Formula  Space group  System  Method  Remark  Result
o-silicon diphosphide  Pnma  -  r2SCAN meta-GGA  -  magnetic moment per atom 0.00 μB/atom
LaPd2Ga3  P6/mmm  -  r2SCAN meta-GGA  -  E_f -0.80 eV/atom
K2Nb3Se6  P63/mcm  -  GGA-PBEsol  -  G 29 GPa; elastic modulus 72 GPa
indium oxybromide  Pmmn  -  rev-vdW-DF2  -  crystal density 5.37 g/cm3; energy relative to the most stable decomposition products -1 meV atom⁻¹
MnCoNiSi  F-43m  -  the RPA on formation and cohesion (on r²SCAN's orbitals)  -  RPA cohesive energy 4.15 eV/atom
yttrium carbonate  Amm2  (011) slab  r2SCAN meta-GGA  -  specific surface energy 0.52 J/m2
Hf₁₅ReC₁₆  Im3̄m  -  r2SCAN meta-GGA  -  G 191 GPa; elastic modulus 457 GPa
Co₂₃OsPt₈  Amm2  -  r2SCAN meta-GGA  -  crystal density 13.29 g/cm3; energy relative to the most stable decomposition products 31 meV atom⁻¹; cohesive energy E_c 5.15 eV/atom; DOS at E_F 0.51 per eV per atom
W4B3  C2/m  (112) surface  r2SCAN meta-GGA  -  specific surface energy 2.82 J/m2
BaSrSmAgO₅  Pmc2₁  -  the study of doping limits (r²SCAN, against HSE06's band edges)  -  E_F − E_V at the p-type doping limit 0.96 eV; n-type Fermi-level limit below E_C 1.14 eV; lower of the n-type and p-type doping limits 0.96 eV
AgHg₂InS₄  Cm  neutral silver monovacancy (VAg), Ag-rich  r²SCAN+rVV10  -  E_f 1.02 eV
Sr2MgHfO5  Ima2  -  r2SCAN meta-GGA  -  atomic volume 14.6 A^3/atom
Ti₂VSi₂  P4/mbm  -  r2SCAN meta-GGA  -  crystal density 4.66 g/cm3; energy relative to the most stable decomposition products 56 meV atom⁻¹; cohesive energy E_c 5.42 eV/atom; DOS at E_F 0.40 per eV per atom
potassium hexafluoroantimonate  P4₂/mcm  -  r2SCAN meta-GGA  -  magnetic moment per atom 0.00 μB/atom
Mg₂Zr₃N₅  Cmmm  -  r2SCAN meta-GGA  -  B_0 220 GPa
Zr2TeI2  P63/mmc  -  rev-vdW-DF2  -  E_f -0.92 eV/atom
Cu₃O₂(O₂)  P1̄  -  r²SCAN+U+rVV10  -  crystal density 6.25 g/cm3; energy relative to the most stable decomposition products 144 meV atom⁻¹
TlNb₃O₈  Cmm2  -  r2SCAN meta-GGA  -  magnetic moment per atom 0.00 μB/atom
ZrIr  P2₁/m  -  r2SCAN meta-GGA  -  crystal density 12.99 g/cm3; energy relative to the most stable decomposition products 30 meV atom⁻¹; cohesive energy E_c 7.35 eV/atom; DOS at E_F 0.54 per eV per atom
TiFeSb  P63mc  -  r2SCAN meta-GGA  another defect is cheaper  minimum anti-site pair energy 1.60 eV
CsLi₂TlTiO₄  P1̄  -  r²SCAN+rVV10  -  theoretical lowest direct bandgap 3.04 eV
lutetium sulfide  C2/m  -  r²SCAN+D4  -  E_f -2.29 eV/atom
CaFe₂Pt  Cmcm  (010) slab  r2SCAN meta-GGA  -  specific surface energy 0.57 J/m2
LiMg6V6O13  R-3  -  r2SCAN meta-GGA  -  E_f -2.63 eV/atom
NaCu₃Ti₄O₁₂  P1̄  -  r2SCAN meta-GGA  the magnetic order is undecided  magnetic moment per atom 0.20 μB/atom
HgSi₂O₄  Imma  -  HSE06 hybrid DFT  -  atomic volume 16.4 A^3/atom
STAS (Sr₃Al₃TaSi₂O₁₄)  -  (101̄2) slab  band alignment in G0W0 (on r²SCAN's bands)  a learned potential puts a cut that couldn't be used 0.46 J/m² lower  G0W0 ionization potential of the most stable surface 7.97 eV; one-shot GW electron affinity at the most stable facet 0.40 eV
HfTi₂CN₂  C2/m  -  r2SCAN meta-GGA  -  magnetic moment per atom 0.00 μB/atom
Nb5Re2Os  I4/mmm  (213) surface  r2SCAN meta-GGA  -  specific surface energy 3.13 J/m2
Bi₅Ti₂Ta₁₅Nb₂O₅₄  P1  -  r²SCANh  -  crystal density 8.15 g/cm3; energy relative to the most stable decomposition products 39 meV atom⁻¹
WNi₂P₄  P6̄m2  -  r2SCAN meta-GGA  -  E_f -0.35 eV/atom
Pt₂As  P6₃/mmc  (112̄2) slab  r2SCAN meta-GGA  -  workfunction 5.18 eV